Computed values

crystal, symmetry, case, theory, result
ZnBeTe₂, "Pna2₁, orthorhombic", (320) facet, r2SCAN+rVV10, E_surf 0.46 J m⁻²
Pt₂Sn₂SeS, "P2₁, monoclinic", -, DFT-r2SCAN, bulk modulus K 121 GPa
GdBiFe2O6, Pmn21, -, HSEsol, cell volume per atom 11.4 A^3/atom
Pd2Au3, C2/m, -, DFT-PBEsol, ΔEf -0.10 eV per atom
LiZrSe₂, "P3̄m1, trigonal", -, "r2SCAN, for the best-conducting or the mean polarisation", photon energy at which the interband ε2 reaches 1 for the best-conducting or the mean polarization 0.58 eV; energy of the lowest-lying plasmon mode for the most conducting or the mean polarization 1.59 eV
RuW2Te4, P-1, (010) surface, r2SCAN+rVV10, E_surf 0.42 J m⁻²
Ir2HgZnIn4, P42/m, -, DFT-HSE06, cell volume per atom 21.7 A^3/atom
CuGa₃As₂Se₂, "P4̄m2, tetragonal", -, DFT-r2SCAN, total magnetic moment per atom 0.00 μ_B/atom
NiNbSbO6, P-421m, -, r2SCAN+U, ΔEf -2.10 eV per atom
Li₅Cu₃Hf₂Ti₂O₁₂, "C2, monoclinic", -, DFT-r2SCAN, cell volume per atom 10.7 A^3/atom
Nb₃MoN₄, "P6̄m2, hexagonal", -, DFT-r2SCAN, G 220 GPa; tensile modulus 544 GPa
(NO₂)B₂F₇, "C2/c, monoclinic", -, r2SCAN+rVV10, total magnetic moment per atom 0.00 μ_B/atom